Computed values

formula & symmetry & theory & nearest-neighbour bond length d(Pd–Te) [Å] & nearest-neighbour bond length d(Rh–Te) [Å] \\
\hline
Pd2RhTe4 & C2/m & DFT (r2SCAN) & 2.68 & 2.70 \\